Calculated properties

r²SCAN+rVV10 predicts that CuMnCl$_4$ (space group P2$_1$/c) has a largest altermagnetic band splitting of 0.29 eV, an average altermagnetic spin splitting of 0.064 eV and an E(lowest non-altermagnetic order) − E(lowest altermagnetic order) of 3.8 meV per magnetic atom. r²SCAN predicts that hexagonal nickel selenide has a largest altermagnetic band splitting of 1.03 eV, an average altermagnetic spin splitting of 0.215 eV and an E(lowest non-altermagnetic order) − E(lowest altermagnetic order) of 110.1 meV per magnetic atom. r²SCAN+U predicts that manganese orthosilicate (space group Fddd) has a largest altermagnetic band splitting of 0.58 eV, an average altermagnetic spin splitting of 0.150 eV and an E(lowest non-altermagnetic order) − E(lowest altermagnetic order) of 8.3 meV per magnetic atom. r²SCAN+U+rVV10 gives CsTlCr$_2$Cl$_6$ (space group Cc) a largest altermagnetic band splitting of 0.17 eV, an average altermagnetic spin splitting of 0.056 eV and an E(lowest non-altermagnetic order) − E(lowest altermagnetic order) of 18.2 meV per magnetic atom.